First-principles data

PET-OMAD-S (machine-learned potential) run on orthorhombic Ga5Sb2AsS3 [No. 25] finished: shear modulus (Hill average) = 19.06 GPa, Young's modulus (Hill average) = 48.61 GPa, Poisson's ratio (Hill average) = 0.275, longitudinal speed of sound in a polycrystal = 3.689 km/s, transverse speed of sound in a polycrystal = 2.054 km/s, elastic Debye temperature = 231.3 K
MACE-MPA-0 (machine-learned potential) run on orthorhombic Ti4MnCo [No. 65] finished: shear modulus (Hill average) = 44.56 GPa, Young's modulus (Hill average) = 121.4 GPa, Poisson's ratio (Hill average) = 0.362, longitudinal speed of sound in a polycrystal = 5.901 km/s, transverse speed of sound in a polycrystal = 2.747 km/s, elastic Debye temperature = 379.4 K
MACE-MPA-0 (machine-learned potential) run on rhombohedral Ga7Sb3As4 [No. 160] finished: shear modulus (Hill average) = 25.83 GPa, Young's modulus (Hill average) = 66.39 GPa, elastic constant C11 = 91.17 GPa, elastic constant C12 = 32.43 GPa, elastic constant C13 = 27.38 GPa, elastic constant C33 = 107.5 GPa
SevenNet-0 (machine-learned potential) run on orthorhombic BaAg2MnS4 [No. 23] (remark: doubtful: it relaxed to a cell whose proportions differ from the given one's by over 8%) finished: shear modulus (Hill average) = 11.49 GPa, Young's modulus (Hill average) = 31.06 GPa, Poisson's ratio (Hill average) = 0.352, longitudinal speed of sound in a polycrystal = 3.239 km/s, transverse speed of sound in a polycrystal = 1.548 km/s, elastic Debye temperature = 181.7 K
PET-MAD-S 1.6 (machine-learned potential) run on trigonal InTlF6 [No. 143] (remark: doubtful: it relaxed to a cell whose proportions differ from the given one's by over 8%) finished: shear modulus (Hill average) = 17.86 GPa, Young's modulus (Hill average) = 44.14 GPa, highest zone-centre vibration of the computed cell = 588.4 cm⁻¹, energy relative to the R-3 order = -0.823 meV/atom, Poisson's ratio (Hill average) = 0.236, longitudinal speed of sound in a polycrystal = 2.932 km/s
PET-MAD-S 1.6 (machine-learned potential) run on orthorhombic Mg2Cd2ZnSe5 [No. 44] finished: shear modulus (Hill average) = 19.37 GPa, Young's modulus (Hill average) = 51.49 GPa, Poisson's ratio (Hill average) = 0.329, longitudinal speed of sound in a polycrystal = 4.068 km/s, transverse speed of sound in a polycrystal = 2.052 km/s, elastic Debye temperature = 229.8 K
MACE-MPA-0 (machine-learned potential) run on tetragonal TiNbCu8 [No. 83] finished: shear modulus (Hill average) = 43.80 GPa, Young's modulus (Hill average) = 119.4 GPa, elastic constant C11 = 195.9 GPa, elastic constant C12 = 124.6 GPa, elastic constant C13 = 120.9 GPa, elastic constant C33 = 183.1 GPa
SevenNet-0+D3(BJ) (machine-learned potential) run on monoclinic Hf3ZrO8 [No. 8] finished: shear modulus (Hill average) = 83.74 GPa, Young's modulus (Hill average) = 219.5 GPa, highest zone-centre vibration of the computed cell = 666.3 cm⁻¹, energy relative to the Pm order = 0.158 meV/atom, Poisson's ratio (Hill average) = 0.311, longitudinal speed of sound in a polycrystal = 5.399 km/s
PET-OMat-S (machine-learned potential) run on Fe4PtPdNi2 [Cmmm], at 10 GPa finished: shear modulus (Hill average) = 133.6 GPa, Young's modulus (Hill average) = 356.1 GPa, Poisson's ratio (Hill average) = 0.333, longitudinal speed of sound in a polycrystal = 6.725 km/s, transverse speed of sound in a polycrystal = 3.365 km/s, elastic Debye temperature = 500.8 K
SevenNet-l3i5 (machine-learned potential) run on cubic Cs2MnI6 [No. 225] finished: shear modulus (Hill average) = 2.03 GPa, Young's modulus (Hill average) = 5.36 GPa, elastic constant C11 = 7.17 GPa, elastic constant C12 = 3.86 GPa, elastic constant C44 = 2.33 GPa, Poisson's ratio (Hill average) = 0.320
PET-MAD-S 1.6 (machine-learned potential) run on tetragonal MgCdHg2S4 [No. 99] finished: shear modulus (Hill average) = 29.68 GPa, Young's modulus (Hill average) = 78.11 GPa, elastic constant C11 = 132.8 GPa, elastic constant C12 = 58.01 GPa, elastic constant C13 = 48.65 GPa, elastic constant C33 = 82.05 GPa
Stillinger-Weber (force field) run on trigonal Cd5ZnSe3Te3 [No. 156] finished: shear modulus (Hill average) = 24.97 GPa, Young's modulus (Hill average) = 64.13 GPa, elastic constant C11 = 82.75 GPa, elastic constant C12 = 33.37 GPa, elastic constant C13 = 30.67 GPa, elastic constant C33 = 90.60 GPa
PET-OMAD-S+D3(BJ) (machine-learned potential) run on YOCl [R-3m] finished: shear modulus (Hill average) = 25.31 GPa, Young's modulus (Hill average) = 65.18 GPa, elastic constant C11 = 137.9 GPa, elastic constant C12 = 54.70 GPa, elastic constant C13 = 21.89 GPa, elastic constant C33 = 53.01 GPa
PET-OMat-S (machine-learned potential) run on tetragonal V8FeCoZn2 [No. 139] finished: shear modulus (Hill average) = 35.78 GPa, Young's modulus (Hill average) = 100.2 GPa, elastic constant C11 = 252.2 GPa, elastic constant C12 = 125.3 GPa, elastic constant C13 = 133.7 GPa, elastic constant C33 = 212.7 GPa
PET-OMAD-S (machine-learned potential) run on tetragonal Na2SrCdSb2 [No. 115] finished: shear modulus (Hill average) = 10.24 GPa, Young's modulus (Hill average) = 26.69 GPa, elastic constant C11 = 42.78 GPa, elastic constant C12 = 12.09 GPa, elastic constant C13 = 12.15 GPa, elastic constant C33 = 44.54 GPa
PET-OMat-S (machine-learned potential) run on orthorhombic PtFeCo6 [No. 65] finished: shear modulus (Hill average) = 85.32 GPa, Young's modulus (Hill average) = 220.4 GPa, Poisson's ratio (Hill average) = 0.292, longitudinal speed of sound in a polycrystal = 5.199 km/s, transverse speed of sound in a polycrystal = 2.819 km/s, elastic Debye temperature = 412.6 K
PET-MAD-S 1.6 (machine-learned potential) run on cubic Cd3PbSe4 [No. 221] finished: shear modulus (Hill average) = 29.68 GPa, Young's modulus (Hill average) = 76.18 GPa, elastic constant C11 = 111.6 GPa, elastic constant C12 = 32.10 GPa, elastic constant C44 = 24.38 GPa, Poisson's ratio (Hill average) = 0.283
PET-OMat-S (machine-learned potential) run on V2Ta3Si4 [P21/c] finished: shear modulus (Hill average) = 111.2 GPa, Young's modulus (Hill average) = 279.0 GPa, Poisson's ratio (Hill average) = 0.255, longitudinal speed of sound in a polycrystal = 5.967 km/s, transverse speed of sound in a polycrystal = 3.422 km/s, elastic Debye temperature = 461.9 K
rVV10 run on Kr [Fm-3m] finished: shear modulus (Hill average) = 2.69 GPa, Young's modulus (Hill average) = 6.92 GPa, elastic constant C11 = 7.34 GPa, elastic constant C12 = 4.39 GPa, elastic constant C44 = 4.02 GPa
MACE-MPA-0 (machine-learned potential) run on tetragonal CaNi2AlSi [No. 119] finished: shear modulus (Hill average) = 36.27 GPa, Young's modulus (Hill average) = 94.67 GPa, elastic constant C11 = 124.2 GPa, elastic constant C12 = 49.99 GPa, elastic constant C13 = 67.74 GPa, elastic constant C33 = 108.8 GPa
PET-OMat-S (machine-learned potential) run on orthorhombic RbNa5As2 [No. 71] finished: shear modulus (Hill average) = 7.14 GPa, Young's modulus (Hill average) = 18.23 GPa, Poisson's ratio (Hill average) = 0.276, longitudinal speed of sound in a polycrystal = 3.226 km/s, transverse speed of sound in a polycrystal = 1.795 km/s, elastic Debye temperature = 185.9 K
vdW-DF2 run on CdHg4S5 [I-4] finished: shear modulus (Hill average) = 11.94 GPa, Young's modulus (Hill average) = 32.66 GPa, elastic constant C11 = 53.84 GPa, elastic constant C12 = 32.71 GPa, elastic constant C13 = 37.09 GPa, elastic constant C33 = 49.42 GPa
PET-OMat-S (machine-learned potential) run on orthorhombic Mg2CoCuN2 [No. 47] finished: shear modulus (Hill average) = 49.48 GPa, Young's modulus (Hill average) = 130.4 GPa, highest zone-centre vibration of the computed cell = 1012 cm⁻¹, Poisson's ratio (Hill average) = 0.318, longitudinal speed of sound in a polycrystal = 6.439 km/s, transverse speed of sound in a polycrystal = 3.328 km/s
MACE-MPA-0 (machine-learned potential) run on rhombohedral MnPtO3 [No. 148] finished: shear modulus (Hill average) = 47.79 GPa, Young's modulus (Hill average) = 131.2 GPa, Poisson's ratio (Hill average) = 0.372, longitudinal speed of sound in a polycrystal = 5.306 km/s, transverse speed of sound in a polycrystal = 2.393 km/s, elastic Debye temperature = 352.3 K